First-principles data

Calculations on orthorhombic scandium gallium nitride (ScGa2N3) (Immm) with DFT (PBEsol) yield a ρ_calc of 6.231 g cm⁻³, a mean NN distance of 2.105 Å, a lattice parameter a of 3.040 Å, a unit-cell parameter b of 4.409 Å, a lattice constant c of 9.003 Å and an average of the 6 shortest interatomic distances from the Ga site of 2.142 Å.

With DFT (r2SCAN), we obtain for rhombohedral yttrium silver zirconium telluride (Y3Ag3ZrTe8) (R-3m) a ρ_calc of 6.122 g cm⁻³, a mean NN distance of 3.011 Å, a lattice parameter a of 8.666 Å, a lattice constant c of 21.30 Å and an average of the 6 shortest interatomic distances from the Ag site of 3.052 Å.

Calculations on trigonal NiIn2SnBi intermetallic (P3m1) with DFT (r2SCAN) yield a ρ_calc of 8.256 g cm⁻³, a mean NN distance of 2.720 Å, a lattice parameter a of 4.273 Å, a lattice constant c of 7.834 Å and an average of the 7 shortest interatomic distances from the Ni site of 2.683 Å.

Calculations on orthorhombic PdAg intermetallic (Pmmn) with DFT (r2SCAN) yield a ρ_calc of 11.07 g cm⁻³, a mean NN distance of 2.792 Å, a lattice parameter a of 2.821 Å, a unit-cell parameter b of 4.667 Å, a lattice constant c of 4.884 Å and an average of the 12 shortest interatomic distances from the Pd site of 2.830 Å.

Calculations on NbTiSi (Fmmm) with DFT (r2SCAN) yield a ρ_calc of 5.885 g cm⁻³, a mean NN distance of 2.595 Å, a lattice parameter a of 5.025 Å, a unit-cell parameter b of 8.664 Å, a lattice constant c of 8.754 Å and an average of the 15 shortest interatomic distances from the Nb site of 3.009 Å.

With DFT (r2SCAN), we obtain for hexagonal BaPt2Zn3 intermetallic (P6/mmm) a ρ_calc of 10.24 g cm⁻³, a mean NN distance of 2.730 Å, a lattice parameter a of 5.852 Å, a lattice constant c of 3.955 Å and an average of the 18 shortest interatomic distances from the Ba site of 3.481 Å.

With DFT (r2SCAN), we obtain for Mg3Zn2Te5 (I-4m2) a ρ_calc of 4.413 g cm⁻³, a mean NN distance of 2.719 Å, a lattice parameter a of 4.460 Å, a lattice constant c of 31.84 Å and an average of the 4 shortest interatomic distances from the Mg site of 2.784 Å.

Calculations on tetragonal lead bismuth niobium oxide (Pb2BiNbO6) (P4/mmm) with DFT (r2SCAN) yield a ρ_calc of 8.860 g cm⁻³, a mean NN distance of 2.235 Å, a lattice parameter a of 4.243 Å, a lattice constant c of 8.455 Å and an average of the 6 shortest interatomic distances from the Bi site of 2.184 Å.

With DFT (r2SCAN), we obtain for AgTaO3 (R-3c) a ρ_calc of 9.235 g cm⁻³, a mean NN distance of 2.080 Å, a lattice parameter a of 5.522 Å, a lattice constant c of 13.76 Å and a mean separation ⟨d⟩ between silver and its 6 closest neighbors of 2.626 Å. As measured, AgTaO3 (perovskite type) has a density of 9.244 g/cm³ (X-ray cell volume).

Calculations on tetragonal Y4InZn intermetallic (P4/mmm) with DFT (r2SCAN) yield a ρ_calc of 5.333 g cm⁻³, a mean NN distance of 3.173 Å, a lattice parameter a of 3.579 Å, a lattice constant c of 13.03 Å and an average of the 8 shortest interatomic distances from the In site of 3.272 Å.

Calculations on cubic mercury telluride (HgTe) (F-43m) ([110] axis strained uniaxially by -1%) with DFT (r2SCAN) yield a ρ_calc of 7.678 g cm⁻³, a mean NN distance of 2.845 Å, a min. Te–1NN distance of 2.845 Å, a maximum first-shell bond length around tellurium of 2.847 Å and an average strain perpendicular to the loading direction of 0.351 %. Experimentally, unstrained HgTe (cubic, F-43m) has a density of 8.09 g/cm³.

With DFT (r2SCAN), we obtain for BeMgSn2As4 (I-42m) a ρ_calc of 4.787 g cm⁻³, a mean NN distance of 2.403 Å, a lattice parameter a of 5.895 Å, a lattice constant c of 11.39 Å and an average of the 4 shortest interatomic distances from the Sn site of 2.631 Å.

Calculations on trigonal Ca2GeSe3 (P-3m1) with DFT (r2SCAN) yield a ρ_calc of 4.288 g cm⁻³, a mean NN distance of 2.915 Å, a lattice parameter a of 4.141 Å, a lattice constant c of 10.16 Å and an average of the 6 shortest interatomic distances from the Ge site of 2.879 Å.

With DFT (r2SCAN), we obtain for tetragonal barium calcium platinum nitride (BaCaPt2N2) (P-4m2) a ρ_calc of 8.761 g cm⁻³, a mean NN distance of 2.182 Å, a lattice parameter a of 3.824 Å, a lattice constant c of 7.720 Å and an average of the 2 shortest interatomic distances from the Pt site of 1.912 Å.

Calculations on orthorhombic AuNCO (Cmcm) with r2SCAN+D3(BJ) yield a ρ_calc of 6.555 g cm⁻³, a mean NN distance of 1.409 Å, a lattice parameter a of 3.235 Å, a unit-cell parameter b of 13.39 Å, a lattice constant c of 5.590 Å and an average of the 2 shortest interatomic distances from the Au site of 2.051 Å.

With DFT (PBEsol), we obtain for tetragonal platinum monogermanide (PtGe) (P4/nmm) a ρ_calc of 14.13 g cm⁻³, a mean NN distance of 2.537 Å, a lattice parameter a of 3.517 Å, a lattice constant c of 5.085 Å and an average of the 13 shortest interatomic distances from the Pt site of 2.940 Å.

With DFT (r2SCAN), we obtain for orthorhombic TaTiW2 intermetallic (Imm2) a ρ_calc of 15.03 g cm⁻³, a mean NN distance of 2.719 Å, a lattice parameter a of 3.190 Å, a unit-cell parameter b of 4.531 Å, a lattice constant c of 9.118 Å and an average of the 14 shortest interatomic distances from the Ti site of 2.964 Å.

Calculations on tetragonal LaCoAl5 intermetallic (P4/mmm) with DFT (PBEsol) yield a ρ_calc of 4.346 g cm⁻³, a mean NN distance of 2.634 Å, a lattice parameter a of 4.253 Å, a lattice constant c of 7.027 Å and an avg. 1NN shell distance (Al site) of 2.784 Å.

Calculations on Ga2AlIn4P7 (Imm2) with hybrid DFT (HSE06) yield a ρ_calc of 4.290 g cm⁻³, a mean NN distance of 2.416 Å, a lattice parameter a of 4.034 Å, a unit-cell parameter b of 28.31 Å, a lattice constant c of 5.710 Å and a mean separation ⟨d⟩ between aluminum and its 4 closest neighbors of 2.378 Å.

Calculations on NbW3S8 (R-3m) with r2SCAN+D3(BJ) yield a ρ_calc of 6.775 g cm⁻³, a mean NN distance of 2.422 Å, a lattice parameter a of 6.469 Å, a lattice constant c of 18.28 Å, a mean separation ⟨d⟩ between niobium and its 6 closest neighbors of 2.456 Å and a mean separation ⟨d⟩ between tungsten and its 6 closest neighbors of 2.419 Å.

With DFT (r2SCAN), we obtain for monoclinic hafnium tantalum niobium carbide (Hf4TaNbC6) (C2/m) a ρ_calc of 12.22 g cm⁻³, a mean NN distance of 2.276 Å, a lattice parameter a of 16.84 Å, a unit-cell parameter b of 3.236 Å, a lattice constant c of 5.606 Å and a β angle of the conventional unit cell of 109.4 degrees.

Calculations on IrPt (P4/nmm) with DFT (PBEsol) yield a ρ_calc of 22.08 g cm⁻³, a mean NN distance of 2.688 Å, a lattice parameter a of 2.732 Å, a lattice constant c of 7.801 Å and an average of the 12 shortest interatomic distances from the Ir site of 2.711 Å.

Calculations on tetragonal barium gold zinc germanide (BaAuZnGe2) (I4mm) with DFT (r2SCAN) yield a ρ_calc of 8.047 g cm⁻³, a mean NN distance of 2.811 Å, a lattice parameter a of 4.587 Å, a lattice constant c of 10.69 Å and an average of the 5 shortest interatomic distances from the Zn site of 2.673 Å.

With DFT (r2SCAN), we obtain for orthorhombic MnAu5 intermetallic (Cmmm) a ρ_calc of 16.72 g cm⁻³, a mean NN distance of 2.863 Å, a lattice parameter a of 4.096 Å, a unit-cell parameter b of 12.39 Å, a lattice constant c of 4.070 Å and an average of the 12 shortest interatomic distances from the Mn site of 2.875 Å.